Simulation summary

InSbSTe$_2$ (R3m)
functional: PBEsol+D3(BJ)
atomic volume: 26.6 Å³/atom